Simulation summary

We ran HSE06//r²SCAN+rVV10 on initially clean rutile TiO2(110) with 1.7 adsorbed HBr molecules per nm² (1.15 nm^2 surface supercell) (remark: sensitive to the slab's thickness) and found that its highest occupied level of the slab's upper half (relative to vacuum) is -8.27 eV and its lowest unoccupied level of the slab's upper half (relative to vacuum) is -5.05 eV.

We ran rev-vdW-DF2//r²SCAN+rVV10 on the reaction O-H* + Ti(OiPr)4 → O-Ti(OiPr)3* + iPrOH (first ligand exchange) on hydroxylated (001) surface of monoclinic ZrO2, bearing 7.5 bridging OH groups per square nanometre (periodic surface cell, 1.07 nm²) (remark: r2SCAN+rVV10 missed its lab check on barriers) and found that its overall barrier (largest rise from any state to a later one, desorption included) is 1.13 eV.

When one Mg atom on free-standing pristine hexagonal bilayer SiO2 is calculated with rev-vdW-DF2 on r²SCAN+rVV10 geometries (remark: not checked against measurements), the barrier to pass through the sheet from where it lands is 1.32 eV.

When Si(100)-(2×1):H (one H on each dimer atom) with 3.4 H per nm² replaced by I (1.18 nm^2 surface supercell) is calculated with HSE06//r²SCAN+rVV10 (remark: r2SCAN+rVV10 missed its lab check on level shifts), the highest occupied level of the slab's upper half (relative to vacuum) is -6.01 eV and the lowest unoccupied level of the slab's upper half (relative to vacuum) is -4.18 eV.